Computed values

1. pristine monoclinic HfO2(001), F atom (in F4Mo; bonded to Mo; F-Mo 1.86 Å) of reacted MoF6 (split into F4Mo (on Hf and O) and 2 × F (on Hf)), adsorbate coverage of 0.95 per nm²: r2SCAN ΔSCF on r2SCAN+rVV10 geometries (remark: its lab check passed, but had no case like this; the surface is metastable, as it has a lower form; other products may be lower) F 1s binding energy (referenced to the vacuum level of the adsorbate-free surface, calibrated to one measured line) 690.70 eV